SevenNet-l3i5 (machine-learned potential) run on CaCl2-type GeO2, substitutional nitrogen impurity at the oxygen site, under -1% of biaxial strain in the (100) plane, 1 in 16 finished: substitution energy = 4.67 eV
DFT-PBE run on ScGaInSb3 (I4mm), substitutional cadmium impurity at the indium site, 1 in 5 finished: substitution energy = 0.15 eV
DFT-r2SCAN run on GeSi5N8 (I-4), substitutional oxygen impurity at the nitrogen site (next to 1 Ge and 2 Si), 1 in 16 (remark: doubtful: it includes the strain energy of another functional's geometry) finished: substitution energy = -0.25 eV
DFT-r2SCAN run on Nb5C2N3 (Cm), Ta substituting for Nb (site 3 of 5), 1 in 15 finished: substitution energy = -0.05 eV
DFT-PBEsol run on Hf2CO (R-3m), substitutional titanium impurity at the hafnium site, 1 in 14 finished: substitution energy = 0.08 eV
DFT (LDA) run on t-Te, phosphorus on a lattice site, 1 in 27 (remark: doubtful: it includes the strain energy of another functional's geometry) finished: substitution energy = 0.40 eV
DFT-PBE run on CuAl (R-3m), substitutional tin impurity at the aluminum site, 1 in 16 finished: substitution energy = 1.00 eV
DFT-PBEsol run on AlGaO3 (R-3), substitutional cobalt impurity at the gallium site, 1 in 8 finished: substitution energy = 3.54 eV